{"compound": "aqueous [Pt(C3H4N2)2(H2O)2]²⁺ ion", "system": "square planar, singlet, ligand bound by 2 ring N, protonated at ring N ×2; ligand, in any protonation state: imidazole", "method": "B3LYP-D4/C-PCM with no outer waters", "Pt–N_ring bond distance [Å]": 1.989, "Pt–O(water) bond distance [Å]": 2.092}